DFT results

* reaction Ir(CH2CHCH2)3(g) + 21/2 H2(g) → Ir(s) + 9 CH4(g): optB88-vdW//rev-vdW-DF2 (remark: this method missed its lab check, putting depositions too far uphill) electronic energy change of the reaction, ΔE -10.69 eV, free energy change of the reaction at 200 °C, 1 bar of each gas -8.23 eV, free energy change of the reaction at 300 °C, 1 bar of each gas -8.03 eV, free energy change of the reaction at 400 °C, 1 bar of each gas -7.80 eV
* Mo(PF<sub>3</sub>)<sub>6</sub>/N<sub>2</sub>H<sub>4</sub> process for Mo, Mo(PF<sub>3</sub>)<sub>6</sub>(g) + 9 N<sub>2</sub>H<sub>4</sub>(g) → Mo(s) + 9 N<sub>2</sub>(g) + 6 PH<sub>3</sub>(g) + 18 HF(g): optB88-vdW//rev-vdW-DF2 (remark: this method missed its lab check, putting depositions too far uphill) electronic energy change of the reaction, ΔE 9.37 eV, free energy change of the reaction at 200 °C, 1 bar of each gas -10.02 eV, free energy change of the reaction at 300 °C, 1 bar of each gas -13.39 eV, free energy change of the reaction at 400 °C, 1 bar of each gas -16.78 eV
* reaction Co(acac)3(g) + AlH(CH3)2(g) → CoAl(s) + 11/5 CH2CCHCCH(g) + 6 CO(g) + 48/5 H2(g), acac: acetylacetonate: rev-vdW-DF2 (remark: this method missed its lab check, putting depositions too far uphill) electronic energy change of the reaction, ΔE 18.14 eV, free energy change of the reaction at 200 °C, 1 bar of each gas 4.89 eV, free energy change of the reaction at 300 °C, 1 bar of each gas 2.64 eV, free energy change of the reaction at 400 °C, 1 bar of each gas 0.38 eV
* reaction Rh(acac)3(g) + 9 O2(g) → Rh(s) + 9 CO2(g) + 6 CO(g) + 21/2 H2(g), acac: acetylacetonate: rev-vdW-DF2 (remark: this method missed its lab check, putting depositions too far uphill) electronic energy change of the reaction, ΔE -26.01 eV, free energy change of the reaction at 200 °C, 1 bar of each gas -38.12 eV, free energy change of the reaction at 300 °C, 1 bar of each gas -40.17 eV, free energy change of the reaction at 400 °C, 1 bar of each gas -42.25 eV
* reaction Cu(P(CH3)3)(acac)(g) + 9/2 [AlH(CH3)2]2(g) → CuAl2(s) + AlH2(acac)(g) + 6 Al(CH3)3(g) + P(CH3)3(g) + 7/2 H2(g), acac: acetylacetonate: RPBE//rev-vdW-DF2 (remark: this method missed its lab check, putting depositions too far uphill) electronic energy change of the reaction, ΔE 0.74 eV, free energy change of the reaction at 200 °C, 1 bar of each gas -3.74 eV, free energy change of the reaction at 300 °C, 1 bar of each gas -4.59 eV, free energy change of the reaction at 400 °C, 1 bar of each gas -5.43 eV
* the reaction 4/3 AlH3(N(CH3)3)(g) + 1/2 [RhCl(CO)2]2(g) → RhAl(s) + 1/3 AlCl3(g) + 4/3 N(CH3)3(g) + 2 CO(g) + 2 H2(g): r2SCAN+rVV10//rev-vdW-DF2 (remark: this method missed its lab check, putting depositions too far uphill) electronic energy change of the reaction, ΔE -1.56 eV, free energy change of the reaction at 200 °C, 1 bar of each gas -4.09 eV, free energy change of the reaction at 300 °C, 1 bar of each gas -4.57 eV, free energy change of the reaction at 400 °C, 1 bar of each gas -5.05 eV
* reaction Ru(C2H5)Cp(CO)2(g) + 19 O3(g) → Ru(s) + 7 CO2(g) + 2 CO(g) + 19 O2(g) + 5 H2O(g): rev-vdW-DF2 (remark: this method missed its lab check, putting depositions too far uphill) electronic energy change of the reaction, ΔE -62.83 eV, free energy change of the reaction at 200 °C, 1 bar of each gas -71.54 eV, free energy change of the reaction at 300 °C, 1 bar of each gas -73.41 eV, free energy change of the reaction at 400 °C, 1 bar of each gas -75.23 eV
* reaction 6 Al(C2H5)3(g) + Ru(CO)4(g) → RuAl6(s) + 9 C2H4(g) + 9 C2H6(g) + 4 CO(g): rev-vdW-DF2 (remark: this method missed its lab check, putting depositions too far uphill) electronic energy change of the reaction, ΔE 0.93 eV, free energy change of the reaction at 200 °C, 1 bar of each gas -8.49 eV, free energy change of the reaction at 300 °C, 1 bar of each gas -10.32 eV, free energy change of the reaction at 400 °C, 1 bar of each gas -12.09 eV
* reaction RhH(PF3)4(g) → 1/3 Rh2P(s) + 1/3 Rh(s) + 11/3 PF3(g) + HF(g): r2SCAN+rVV10//rev-vdW-DF2 (remark: this method missed its lab check, putting depositions too far uphill) electronic energy change of the reaction, ΔE 2.37 eV, free energy change of the reaction at 200 °C, 1 bar of each gas -0.49 eV, free energy change of the reaction at 300 °C, 1 bar of each gas -1.04 eV, free energy change of the reaction at 400 °C, 1 bar of each gas -1.58 eV
* reaction 2 Ru(dmbd)(CO)3(g) + 3 SiH2I2(g) → Ru2Si3(s) + 6 C2H2(g) + 6 CO(g) + 7 H2(g) + 3 I2(g), dmbd: 2,3-dimethylbutadiene: r2SCAN+rVV10//rev-vdW-DF2 (remark: this method missed its lab check, putting depositions too far uphill) electronic energy change of the reaction, ΔE 23.41 eV, free energy change of the reaction at 200 °C, 1 bar of each gas 10.47 eV, free energy change of the reaction at 300 °C, 1 bar of each gas 8.16 eV, free energy change of the reaction at 400 °C, 1 bar of each gas 5.84 eV
* reaction Ni(Me-amd)2(g) + 2 SiH3N(CH3)2(g) → NiSi2(s) + 2 CH3NC(CH3)NCH2(g) + 2 CH3NCH2(g) + 5 H2(g), Me-amd: N,N'-dimethylacetamidinate: optB88-vdW//rev-vdW-DF2 (remark: this method missed its lab check, putting depositions too far uphill) electronic energy change of the reaction, ΔE 3.67 eV, free energy change of the reaction at 200 °C, 1 bar of each gas -0.78 eV, free energy change of the reaction at 300 °C, 1 bar of each gas -1.54 eV, free energy change of the reaction at 400 °C, 1 bar of each gas -2.32 eV
* reaction Co(iPr-dad)2(g) + 2 SiH2I2(g) → CoSi2(s) + 3 CH3CCH(g) + 2 CH3CN(g) + 1/2 C2H4(g) + 2 HCN(g) + 5 H2(g) + 4 HI(g), iPr-dad: 1,4-diisopropyl-1,4-diazabutadiene: rev-vdW-DF2 (remark: this method missed its lab check, putting depositions too far uphill) electronic energy change of the reaction, ΔE 13.76 eV, free energy change of the reaction at 200 °C, 1 bar of each gas 2.30 eV, free energy change of the reaction at 300 °C, 1 bar of each gas 0.30 eV, free energy change of the reaction at 400 °C, 1 bar of each gas -1.70 eV
* reaction RuCp2(g) + SiCl4(g) + 7 H2(g) → RuSi(s) + 5 C2H4(g) + 4 HCl(g): RPBE//rev-vdW-DF2 (remark: this method missed its lab check, putting depositions too far uphill) electronic energy change of the reaction, ΔE 0.67 eV, free energy change of the reaction at 200 °C, 1 bar of each gas 0.29 eV, free energy change of the reaction at 300 °C, 1 bar of each gas 0.06 eV, free energy change of the reaction at 400 °C, 1 bar of each gas -0.14 eV
* reaction Mo(N(CH3)2)4(g) + 6 SiH2Cl2(g) → MoSi2(s) + 4 SiHCl3(g) + 4 CH3NCH2(g) + 6 H2(g): RPBE//rev-vdW-DF2 (remark: this method missed its lab check, putting depositions too far uphill) electronic energy change of the reaction, ΔE 0.93 eV, free energy change of the reaction at 200 °C, 1 bar of each gas -4.03 eV, free energy change of the reaction at 300 °C, 1 bar of each gas -4.89 eV, free energy change of the reaction at 400 °C, 1 bar of each gas -5.77 eV
* reaction 3 MoCl5(g) + 6 SiH3CH3(g) → Mo3Si(s) + 5 SiCl3CH3(g) + 17/2 H2(g) + CH4(g): optB88-vdW//rev-vdW-DF2 (remark: this method missed its lab check, putting depositions too far uphill) electronic energy change of the reaction, ΔE -11.86 eV, free energy change of the reaction at 200 °C, 1 bar of each gas -14.26 eV, free energy change of the reaction at 300 °C, 1 bar of each gas -14.71 eV, free energy change of the reaction at 400 °C, 1 bar of each gas -15.18 eV
* reaction Co(tmeda)Cl2(g) + SiCl4(g) + 3 H2(g) → CoSi(s) + tmeda(g) + 6 HCl(g), tmeda: tetramethylethylenediamine: r2SCAN+rVV10//rev-vdW-DF2 (remark: this method missed its lab check, putting depositions too far uphill) electronic energy change of the reaction, ΔE 3.60 eV, free energy change of the reaction at 200 °C, 1 bar of each gas 2.06 eV, free energy change of the reaction at 300 °C, 1 bar of each gas 1.75 eV, free energy change of the reaction at 400 °C, 1 bar of each gas 1.45 eV
* reaction CoCp2(g) → Co(s) + 15/2 C(s) + 5/2 CH4(g): rev-vdW-DF2 (remark: this method missed its lab check, putting depositions too far uphill) electronic energy change of the reaction, ΔE -5.00 eV, free energy change of the reaction at 200 °C, 1 bar of each gas -5.66 eV, free energy change of the reaction at 300 °C, 1 bar of each gas -5.79 eV, free energy change of the reaction at 400 °C, 1 bar of each gas -5.90 eV
* reaction 3 Ir(EtCp)(cod)(g) + 5 SiH2I2(g) → Ir3Si5(s) + 3 cyclo[C(CHCH3)CHCHCHCH](g) + 3 CHCCCH(g) + 6 C2H2(g) + 31/2 H2(g) + 10 I(g), cod: 1,5-cyclooctadiene: RPBE//rev-vdW-DF2 (remark: this method missed its lab check, putting depositions too far uphill) electronic energy change of the reaction, ΔE 39.96 eV, free energy change of the reaction at 200 °C, 1 bar of each gas 17.16 eV, free energy change of the reaction at 300 °C, 1 bar of each gas 13.10 eV, free energy change of the reaction at 400 °C, 1 bar of each gas 9.00 eV
* reaction 9 AlH3(N(CH3)3)(g) + 2 Co(CO)3(NO)(g) → Co2Al9(s) + 9 N(CH3)3(g) + 6 CO(g) + 23/2 H2(g) + N2(g) + 2 H2O(g): r2SCAN+rVV10//rev-vdW-DF2 (remark: this method missed its lab check, putting depositions too far uphill) electronic energy change of the reaction, ΔE -2.52 eV, free energy change of the reaction at 200 °C, 1 bar of each gas -13.96 eV, free energy change of the reaction at 300 °C, 1 bar of each gas -16.21 eV, free energy change of the reaction at 400 °C, 1 bar of each gas -18.48 eV
* reaction 5 Al3Sc(s) + [Al(N(CH3)2)3]2(g) → 4 Al4C3(s) + AlN(s) + 5 ScN(s) + 18 H2(g): RPBE//rev-vdW-DF2 (remark: this method missed its lab check, putting depositions too far uphill) electronic energy change of the reaction, ΔE -4.86 eV, free energy change of the reaction at 200 °C, 1 bar of each gas -17.83 eV, free energy change of the reaction at 300 °C, 1 bar of each gas -19.65 eV, free energy change of the reaction at 400 °C, 1 bar of each gas -21.53 eV
* reaction 4 IrAl(s) + IrH(PF3)4(g) → 4 AlF3(s) + 2 Ir2P(s) + IrP2(s) + 1/2 H2(g): rev-vdW-DF2 (remark: this method missed its lab check, putting depositions too far uphill) electronic energy change of the reaction, ΔE -16.42 eV, free energy change of the reaction at 200 °C, 1 bar of each gas -15.03 eV, free energy change of the reaction at 300 °C, 1 bar of each gas -14.74 eV, free energy change of the reaction at 400 °C, 1 bar of each gas -14.45 eV
* reaction Mo(s) + MoI4(g) → 2 MoI2(s): rev-vdW-DF2 (remark: this method missed its lab check, putting depositions too far uphill) electronic energy change of the reaction, ΔE -2.74 eV, free energy change of the reaction at 200 °C, 1 bar of each gas -1.55 eV, free energy change of the reaction at 300 °C, 1 bar of each gas -1.31 eV, free energy change of the reaction at 400 °C, 1 bar of each gas -1.08 eV
* the reaction Ti(CH3CH(CH3)O)4(g) + 3/2 [Al(N(CH3)2)3]2(g) → Al3Ti(s) + 4 CH3C(CH3)O(g) + 9 CH3NCH2(g) + 13/2 H2(g): optB88-vdW//rev-vdW-DF2 (remark: this method missed its lab check, putting depositions too far uphill) electronic energy change of the reaction, ΔE 22.43 eV, free energy change of the reaction at 200 °C, 1 bar of each gas 7.35 eV, free energy change of the reaction at 300 °C, 1 bar of each gas 4.71 eV, free energy change of the reaction at 400 °C, 1 bar of each gas 2.06 eV
* the reaction 4/3 RuAl(s) + RuCl4(g) → 7/3 Ru(s) + 2/3 [AlCl3]2(g): r2SCAN+rVV10//rev-vdW-DF2 (remark: this method missed its lab check, putting depositions too far uphill) electronic energy change of the reaction, ΔE -5.11 eV, free energy change of the reaction at 200 °C, 1 bar of each gas -4.77 eV, free energy change of the reaction at 300 °C, 1 bar of each gas -4.71 eV, free energy change of the reaction at 400 °C, 1 bar of each gas -4.64 eV
* reaction 5 Nb(CH3O)5(g) + 3 SiHCl3(g) → Nb5Si3(s) + 25 CO(g) + 69/2 H2(g) + 9 HCl(g): r2SCAN+rVV10//rev-vdW-DF2 (remark: this method missed its lab check, putting depositions too far uphill) electronic energy change of the reaction, ΔE 63.07 eV, free energy change of the reaction at 200 °C, 1 bar of each gas 16.02 eV, free energy change of the reaction at 300 °C, 1 bar of each gas 8.15 eV, free energy change of the reaction at 400 °C, 1 bar of each gas 0.24 eV
* reaction Ni(iPr-dad)2(g) + 6 Al(CH3)2Cl(g) → NiAl3(s) + 3 Al(CH3)Cl2(g) + 6 CH3CCH(g) + 3/2 C2H2(g) + 4 HCN(g) + 14 H2(g), iPr-dad: 1,4-diisopropyl-1,4-diazabutadiene: RPBE//rev-vdW-DF2 (remark: this method missed its lab check, putting depositions too far uphill) electronic energy change of the reaction, ΔE 22.56 eV, free energy change of the reaction at 200 °C, 1 bar of each gas 5.32 eV, free energy change of the reaction at 300 °C, 1 bar of each gas 2.43 eV, free energy change of the reaction at 400 °C, 1 bar of each gas -0.47 eV
* the reaction TaCl5(g) + 3/2 [AlCl3]2(g) + 7 H2(g) → Al3Ta(s) + 14 HCl(g): optB88-vdW//rev-vdW-DF2 (remark: this method missed its lab check, putting depositions too far uphill) electronic energy change of the reaction, ΔE 14.83 eV, free energy change of the reaction at 200 °C, 1 bar of each gas 11.65 eV, free energy change of the reaction at 300 °C, 1 bar of each gas 11.00 eV, free energy change of the reaction at 400 °C, 1 bar of each gas 10.35 eV
* reaction NbH3Cp2(g) + 2 SiH3CH3(g) → NbSi2(s) + 2 CpH(g) + 5/2 H2(g) + 2 CH4(g): RPBE//rev-vdW-DF2 (remark: this method missed its lab check, putting depositions too far uphill) electronic energy change of the reaction, ΔE -1.47 eV, free energy change of the reaction at 200 °C, 1 bar of each gas -3.39 eV, free energy change of the reaction at 300 °C, 1 bar of each gas -3.81 eV, free energy change of the reaction at 400 °C, 1 bar of each gas -4.22 eV
* the reaction TaBr5(g) + 13/4 SiHCl3(g) + 13/4 H2(g) → TaSi2(s) + 5/4 SiBr4(g) + 39/4 HCl(g): rev-vdW-DF2 (remark: this method missed its lab check, putting depositions too far uphill) electronic energy change of the reaction, ΔE 6.25 eV, free energy change of the reaction at 200 °C, 1 bar of each gas 3.98 eV, free energy change of the reaction at 300 °C, 1 bar of each gas 3.52 eV, free energy change of the reaction at 400 °C, 1 bar of each gas 3.07 eV
* reaction 17/4 NbSi2(s) + Nb(N(CH3)2)5(g) → 5/4 Si3N4(s) + 21/4 NbC(s) + 19/4 SiC(s) + 15 H2(g): r2SCAN+rVV10//rev-vdW-DF2 (remark: this method missed its lab check, putting depositions too far uphill) electronic energy change of the reaction, ΔE -8.09 eV, free energy change of the reaction at 200 °C, 1 bar of each gas -18.60 eV, free energy change of the reaction at 300 °C, 1 bar of each gas -20.10 eV, free energy change of the reaction at 400 °C, 1 bar of each gas -21.64 eV
* the reaction Al(CH3CH(CH2)CH3)3(g) + 1/2 [NiCl2]2(g) → Ni(s) + Al(CH3CH(CH2)CH3)Cl2(g) + 2 CH3C(CH2)CH3(g) + H2(g): rev-vdW-DF2 (remark: this method missed its lab check, putting depositions too far uphill) electronic energy change of the reaction, ΔE -1.72 eV, free energy change of the reaction at 200 °C, 1 bar of each gas -3.67 eV, free energy change of the reaction at 300 °C, 1 bar of each gas -4.02 eV, free energy change of the reaction at 400 °C, 1 bar of each gas -4.36 eV
* reaction 3/2 [RhCl(CO)2]2(g) + 11 SiH3Cl(g) → Rh3Si4(s) + 7 SiCl2(g) + 6 CO(g) + 33/2 H2(g): rev-vdW-DF2 (remark: this method missed its lab check, putting depositions too far uphill) electronic energy change of the reaction, ΔE 6.06 eV, free energy change of the reaction at 200 °C, 1 bar of each gas -5.26 eV, free energy change of the reaction at 300 °C, 1 bar of each gas -7.35 eV, free energy change of the reaction at 400 °C, 1 bar of each gas -9.46 eV